According to HSE06 on r²SCAN geometries, an O atom (bonded to 2 Ga and 1 Zn; 3.67 Å from the defect) at interstitial H (charge -1; as a hydroxyl; nearest metals Ga at 2.3 Å, Zn at 2.5 Å, Ga at 2.8 Å, Zn at 2.8 Å and Ga at 2.9 Å) in amorphous In-Ga-Zn oxide (In:Ga:Zn = 1:3:2) (remark: such values missed their lab check; a learned potential made the glass; metals trap two of the electrons, and in HSE06 such forms are almost never as stable as charge +1) has an oxygen-17 quadrupolar coupling C_Q of 4.86 MHz.
According to r²SCAN, a Zn atom (bonded to 4 O; 3.41 Å from the defect) at an O vacancy (charge +2; the missing O was bonded to 1 In and 2 Zn; nearest metals In at 2.1 Å, Zn at 2.3 Å, Zn at 3.0 Å, Ga at 3.3 Å and Zn at 3.4 Å) in a-In–Ga–Zn–O with cation ratio In:Ga:Zn = 1:3:6 (remark: not checked against measurements; a learned potential made the glass; without the cell's charged background, about 0.2 eV higher per unit of positive charge; with the core hole its sign may differ) has an initial-state Zn 1s core-level shift (CLS) from the mean Zn binding energy in the defect-free film of -0.04 eV and an initial-state Zn 1s core-level shift (CLS) from the same atom's binding energy in the pristine structure of 0.17 eV.
At the r²SCAN level, the Co-doped Σ27(115)[1-10] STGB in fcc Cu (substitutional at a Cu site 2.0 Å from the GB plane, one solute per 1.00 nm²) (remark: this method missed its lab check) shows a segregation energy ΔE_seg from a bulk Cu substitutional site (negative if bound) of 0.06 eV.
According to r²SCAN+rVV10, MoCl5 adsorbed on a full inhibitor layer of trimethoxy(propyl)silane (bound by Si(nPr)(OMe)3 → SiC5H13O2* + CH3O*; 1.3 per nm²), less one molecule per cell, on bare (001) face of TiSi2 in the C54 structure (Strukturbericht notation) (A = 1.57 nm² per cell) (remark: not checked against measurements; the slab has a lower form) has an adsorption energy for molecular (undissociated) adsorption, negative if favourable of -8.01 eV.
At the harmonic transition-state theory on rev-vdW-DF2 level, cleavage of chlorine from surface-bound AlCl3F, with AlCl2F and Cl both staying adsorbed, on RuAl(100) terminated by aluminum (remark: this method missed its lab check on barriers) shows a log10 of the forward rate constant in s⁻¹ at 200 °C of 10.7, a log10 of the forward rate constant in s⁻¹ at 300 °C of 11.1, a log10 of the forward rate constant in s⁻¹ at 400 °C of 11.4 and a log10 of the reverse rate constant in s⁻¹ at 300 °C, per site at unit coverages of 10.4.
At the r²SCAN+rVV10 + transition-state theory with a kT/h prefactor level, regular bond between two silicon atoms near the Si(001)/Si4O5N2 interface (1.0 Å into the Si from interface 1, total charge 0, reaction: Si-Si + NH3 → Si-NH2 + H-Si) (remark: one path at one site in one model; not checked against measurements) shows a log10 of the ZPE-corrected forward rate constant in s⁻¹ at 125 °C of -14.5, a log10 of the ZPE-corrected forward rate constant in s⁻¹ at 400 °C of -3.1, a log10 kr (s⁻¹, ZPE-corrected, T = 125 °C) of -6.8 and a log10 kr (s⁻¹, ZPE-corrected, T = 400 °C) of 1.5.
According to LAK on r²SCAN geometries, an H atom (of a hydroxyl; nearest O at 0.976 and 2.05 Å; its O has In at 2.11 Å (which has 6 O), In at 2.24 Å (5 O)) at interstitial H (charge -1; as a hydroxyl; nearest metals In at 2.6 Å, In at 2.7 Å, Ga at 2.9 Å, Ga at 3.0 Å and Ga at 3.2 Å) in indium gallium oxide (amorphous, 1 In per 2 Ga) (remark: such values missed their lab check, which had only other elements; a learned potential made the glass; metals trap two of the electrons, and in HSE06 such forms are almost never as stable as charge +1; includes a lasting rearrangement of the glass) has a nuclear quadrupole coupling constant C_Q of ²H of 0.260 MHz and a η (EFG) of 0.07.
At the LC-ωPBE-D3(BJ)/SMD//B3LYP-D4 level, the reaction of aqueous OH⁻ with Si(SiH3)3-F (a cluster model of Si after halogen etching) that breaks the Si-F bond (associative pathway, 3 additional explicit waters, etchant concentration 1 mol/L) (remark: this method missed its lab check; rough, as its top isn't a saddle) shows a maximum Gibbs energy rise from the reactants or any minimum to a later transition state at 25 °C of 23.0 kJ/mol and a log10 of the Eyring rate constant per bond (s⁻¹) at 25 °C and 1 M etchant of 8.8.
According to PBE0-D3(BJ)//ωB97X-D3(BJ), the gas-phase bond fission of CF3SF5 yielding SF5CF2 + F (parent molecule: trifluoromethylsulfur pentafluoride) (remark: not checked against measurements) has a bond dissociation energy at 0 K of 5.07 eV.
According to r²SCAN+rVV10//rev-vdW-DF2, *SiClF → *SiF + *Cl on t-MoSi2(112) (tetragonal phase, Si-terminated) (remark: not checked against measurements; the surface itself rearranges) has a ΔE of reaction with adsorbates at infinite separation of -0.21 eV.
At the r²SCAN+rVV10 level, the band of the bend of GeH bonded to Ge and two Si (2 modes per cell) at the reacting site after the step PH3(g) → PH2* + H* (at the two atoms of one dimer (bare Ge and bare Ge)) on adsorbate-free Si(001)-(2x1) (in-plane cell area of 2.4 nm²) (remark: the product may have lower forms) shows an intensity-weighted harmonic frequency ΣI_iω_i/ΣI_i of 568 1/cm and a harmonic frequency with H replaced by D of 405 1/cm.
At the r²SCAN level, interstitial O at the metastable form of the coincidence interface of C54 TiSi2(001) with N-terminated wurtzite AlN(000-1) (a single solute atom per 0.79 nm², 4:9 in-plane cell ratio, misoriented by 0.1°, AlN strained 2.5%/1.9%, shortest axis taken as a and longest as c) (remark: not checked against measurements; an idealized interface, with no sites tried inside the AlN; the clean interface may be only metastable) shows a most negative segregation energy from an interstitial site in bulk TiSi2 (negative if segregation is favoured) of -3.40 eV.
At the ωB97M-V/SMD//B3LYP-D4 with 12 explicit outer waters level, the ligand exchange reaction [Ni(H2O)6]²⁺ + C2H3N3 → [Ni(C2H3N3)(H2O)5]²⁺ + H2O in water (ligand, in any protonation state: 1,2,3-triazole) (remark: this method missed its lab check; the method's mean absolute error on like measurements is 1.8 log units) shows a lg K for complex formation at 25 °C of 2.4 and a standard reaction Gibbs energy at 25 °C of -13.6 kJ/mol.
At the PBEsol at r²SCAN's lattice level, vanadium (V, which isn't a vacancy) on Si's site next to interstitial C in 4H-SiC (P63mc) (4H polytype, charge -1, C3v symmetry) shows a C-C bond distance at the defect site of 1.386 Å.
At the RPBE level, the IrO2(110)-supported Ir_5 cluster (bare support) (putative global minimum, unreacted with the surface) (remark: the same calculation in r2SCAN+rVV10 missed its lab check; may include a change of the surface itself; the thin slab distorts) shows an Eb/n relative to isolated adatoms (positive = attractive) of 1.71 eV and a detachment energy of one atom to an isolated adatom of 2.63 eV.
According to transition-state theory on r²SCAN+rVV10, (cyclopentadienyl)tris(dimethylamido)zirconium adsorbed on amorphous SiO2 surface bearing 4.1 OH groups per nm² (A = 1.45 nm² per cell) (remark: not checked against measurements; one patch of a glass that a learned potential made; the slab has a lower form) has an Arrhenius Ea for molecular desorption at 250 °C of 1.30 eV, a log10(A_des / s⁻¹) for molecular desorption at 250 °C of 21.4, a log10(k_des/s⁻¹) for molecular desorption at 150 °C of 5.9, a log10(k_des/s⁻¹) for molecular desorption at 250 °C of 8.9, a log10(k_des/s⁻¹) for molecular desorption at 350 °C of 10.9 and a log10(k_des/s⁻¹) for molecular desorption at 450 °C of 12.4.
According to PBEsol, La- and Nb-codoped o-HfO2 (Pca2₁), La at 6.25% and Nb at 6.25% of the cation sublattice (zero pressure, one Hf28La2Nb2O64 SQS) (remark: not checked against measurements) has a direction-averaged optical permittivity of 5.27.
At the rev-vdW-DF2//r²SCAN+rVV10 level, the reaction O-H* + MoF6 → O-MoF5* + HF on Cu2O(100) with 5.6×10¹⁴ cm⁻² bridging OH (copper native oxide model) (A = 1.43 nm² per cell) (remark: not checked against measurements) shows a reaction energy from the separated reactants to the adsorbed products of -1.55 eV.
According to rev-vdW-DF2, cleavage of iodine from surface-bound Al(C2H5)2I, with Al(C2H5)2 and I both staying adsorbed, on Al3Ti(110) terminated by aluminum has an Al-I separation at the saddle point for the dissociating bond of 3.13 Å, a ν_imag of the transition state (magnitude, slab frozen) of 14 1/cm, a total net Bader charge of the adsorbed species in the TS geometry of -0.76 e and a ZPVE correction to the forward barrier height of 0.01 eV.
At the HSE06 level, Rh2As (Fm-3m) (r2SCAN structure) shows a ballistic-limit conductance per cross-sectional area, current crossing the (001) plane of 0.745 ×10¹⁵ S/m², a ballistic-limit conductance per cross-sectional area, current crossing the (110) plane of 0.710 ×10¹⁵ S/m² and a ballistic-limit conductance per cross-sectional area, current crossing the (111) plane of 0.724 ×10¹⁵ S/m².
According to scalar-relativistic r²SCAN, the isolated neutral Tl–Bi diatomic system (lowest state found, referenced to the free atoms) (remark: not checked against measurements) has an interaction potential at an internuclear distance of 0.45 Å of 8603.5 eV, an interaction potential at an internuclear distance of 0.5 Å of 6044.1 eV, an interaction potential at an internuclear distance of 0.6 Å of 3250.7 eV, an interaction potential at an internuclear distance of 0.7 Å of 1878.1 eV, an interaction potential at an internuclear distance of 0.8 Å of 1126.8 eV and an interaction potential at an internuclear distance of 0.9 Å of 698.8 eV.
According to LDA on r²SCAN+rVV10 geometries, wurtzite ZnO, 180° DW, (10-10) wall plane, V_O at the wall (IDB*-type inversion domain wall (zigzag), defect in the +2 charge state, areal defect density 1/101 Å⁻², flat-wall migration) (remark: not checked against measurements; uncorrected for its images' field, which can attract the wall) has an energy barrier for the DW to step through the point defect, easy direction of motion of 0.901 eV, an energy barrier for the DW to step through the point defect, hard direction of motion of 1.397 eV, an overall DW propagation barrier across the defect site (easier direction) of 1.874 eV and an overall energy barrier for the domain wall to pass the defect, harder direction of 1.969 eV.
At the optB88-vdW//rev-vdW-DF2 level, cleavage of iodine from surface-bound SiI2CH3, with SiICH3 and I both staying adsorbed, on TaSi2(10-12) terminated by silicon (remark: the same calculation in rev-vdW-DF2 missed its lab check) shows an activation energy from the adsorbed reactant of 0.11 eV.
According to PBE0-D3(BJ)//ωB97X-D3(BJ), the gas-phase ligand-exchange reaction Al(CH3)2Cl + SiH3N(CH3)2 → Al(N(CH3)2)(CH3)2 + SiH3Cl (remark: not checked against measurements) has a ΔrH(298 K) of 34.1 kJ/mol.